{"formula": "RbAlO2(010)", "sg": "Pna2_1, orthorhombic", "case": "4.0 Å film", "xc": "HSE06@PBE", "calculated smallest valence-to-conduction band gap at the same k-point [eV]": 3.767}
{"formula": "Si3H", "sg": "P-3m1", "xc": "HSEsol", "remark": "doubtful: the step to a band edge, which was taken from another method's bands, may not hold here", "calculated smallest valence-to-conduction band gap at the same k-point [eV]": 2.035}
{"formula": "4H-ZnS(10-10)", "case": "10.0 Å film", "xc": "HSE06@PBE", "calculated smallest valence-to-conduction band gap at the same k-point [eV]": 3.043, "experimental value": "bulk ZnS (4H, P63mc): band gap = 3.85 eV"}
{"formula": "ilmenite-type MgSnO3(0001)", "case": "4.7 Å film", "xc": "DFT (PBEsol)", "calculated smallest valence-to-conduction band gap at the same k-point [eV]": 3.294}
{"formula": "Cd2SeTe(11-20)", "sg": "P3m1, trigonal", "case": "9.1 Å film", "xc": "optB88-vdW", "calculated smallest valence-to-conduction band gap at the same k-point [eV]": 1.445}
{"formula": "LiCl", "case": "slab model of the (10-10) surface, about 14 Å thick, with Br for the outermost Cl", "xc": "HSE06@PBE", "calculated smallest valence-to-conduction band gap at the same k-point [eV]": 5.911}
{"formula": "Ga2NP(11-20)", "sg": "P3m1, trigonal", "case": "3.6 Å film", "xc": "DFT (PBEsol)", "calculated smallest valence-to-conduction band gap at the same k-point [eV]": 2.221}
{"formula": "LaSO(110)", "sg": "Cmce, orthorhombic", "case": "10.7 Å film", "xc": "DFT (PBEsol)", "calculated smallest valence-to-conduction band gap at the same k-point [eV]": 1.891}